First-principles data

GeSb4S7 (P-3m1) (+1.5% equibiaxial strain in (0001), other strain components zero) was studied in EV93, where its harmonic mean of the directional hole effective masses equals 0.561 m₀.
Within DFT (r2SCAN), HfZrTi2Nb4Ge4 (Amm2) (-1% uniaxial strain along [100]) is found to have a mean atomic volume of 17.6 Å³/atom.
Within MACE-MPA-0 (machine-learned potential), GeSc2Te4 (I-4m2) is found to have a lowest zone-center optical phonon frequency (negative if imaginary) of -43.01 cm⁻¹.
MnTiTe4 (C2/m) (at 8 gigapascals) was studied in rev-vdW-DF2, where its computed band gap E_g equals 0.00 eV.
Within BEEF-vdW, FeOCl (P2/c) (fixed FeOBr cell) is found to have a net magnetization of 0.00 μB/atom.
MgAt2 (I-42d) was studied in DFT (r2SCAN), where its harmonic mean of the directional hole effective masses equals 0.801 m₀, its Voigt–Reuss–Hill shear modulus equals 4.29 GPa, its E_Hill equals 10.81 GPa, its elastic modulus C11 equals 11.17 GPa and its elastic modulus C12 equals 2.96 GPa.
CaSe2 (Pna21) was studied in DFT (PBEsol), where its harmonic mean of the directional hole effective masses equals 0.356 m₀.
Within B1WC, YLiCs2I6 (Fm-3m) (under uniaxial strain of +2% in the [110] direction) is found to have a computed band gap E_g of 3.98 eV.